formula, symmetry, functional, bulk modulus B [GPa], measured
rhombohedral GeSi4C5, #160, SevenNet-0 (machine-learned potential), 202, -
cubic perovskite PbSnO3, Pm-3m, TPSS, 165, -
rhombohedral InGaAl2O6, #146, SevenNet-0 (machine-learned potential), 184, -
face-centered cubic Pt, -, PBEsol, 290, bulk modulus 278.3 GPa (fcc)